DFT results

When Ba2CdZn [Fm-3m] is calculated with isotropic Eliashberg theory in PBEsol, the Tc (isotropic Migdal–Eliashberg) is 0.6 K. We ran isotropic Eliashberg theory in PBEsol on tetragonal AgGe₂Li₂ [I4₁/amd] and found that its Tc (isotropic Migdal–Eliashberg) is 0.0 K. When tetragonal Ac₂In₄IrTl₄ [P4/mmm] is calculated with isotropic Eliashberg theory in PBEsol, the Tc (isotropic Migdal–Eliashberg) is 0.2 K. We ran isotropic Eliashberg theory in PBEsol on tetragonal Ca₃Cu₂N₃ [I4/mmm] and found that its Tc (isotropic Migdal–Eliashberg) is 0.0 K. We ran isotropic Eliashberg theory in PBEsol on tetragonal Ba₂MgSi [P4/nmm] and found that its Tc (isotropic Migdal–Eliashberg) is 0.0 K. We ran isotropic Eliashberg theory in PBEsol on Mg2TlGa [Fm-3m] and found that its Tc (isotropic Migdal–Eliashberg) is 2.2 K. When orthorhombic AuIn₂Na [Cmcm] is calculated with isotropic Eliashberg theory in PBEsol, the Tc (isotropic Migdal–Eliashberg) is 0.0 K. We ran isotropic Eliashberg theory in PBEsol on cubic InSn₃Te₄ [Pm3̄m] and found that its Tc (isotropic Migdal–Eliashberg) is 0.7 K.